1. R-3m Al4C3(0001) contacted by Ccce AuSn4(001): r2SCAN+rVV10 with HSE06 band edges (remark: this method failed a lab check: a barrier's change between two metals on one substrate) n-type barrier height 0.58 eV, p-type barrier height 1.56 eV
2. Pt3Sn(111)/1L-SnS: r2SCAN+rVV10 with HSE06 band edges (remark: the sheet didn't stay whole; this method failed a lab check: a barrier's change between two contacts, against spectra) n-type barrier height 1.094 eV, p-type barrier height 1.044 eV